Task: estimate the r2SCAN result for ZrTi2Cr2N5 [R3m] (remark: doubtful).
Answer: near-Fermi-level density of states (DOS, window half-width ≈ 0.2 eV) 0.315 states/eV per atom, spin polarization near the Fermi level -27.64 % and largest local magnetic moment (spin contribution) 2.601 μ_B

Task: estimate the PBE result for GdGa₃O₆ [C2/m].
Answer: volume 13.0 Å³ per atom

Q: What does RPBE give for GeSi₃O₈ [C2]?
A: The computed E_g is 4.84 eV.

Q: What does PET-OMat-S (machine-learned potential) give for Ta₂Nb₃N₅ [P-6m2] (under biaxial strain of -2.25% in the (0001) plane, other dimensions fixed)?
A: The energy relative to the unstrained structure is 29.89 meV atom⁻¹ and the mean biaxial stress (tension positive) is -20.20 GPa.